When an O vacancy near the interface of monoclinic HfO2(001) on amorphous SiO2 (3.4 Å into the monoclinic HfO2 from interface 1, at a site bonded to 3 Hf) is calculated with TASK (remark: one site in one model; shallow levels aren't counted; the defect moves or rebonds away from this site), the lowest-formation-energy charge state at the VBM of monoclinic HfO2 is 2 e and the thermodynamically stable charge q with E_F at E_C of monoclinic HfO2 is -2 e.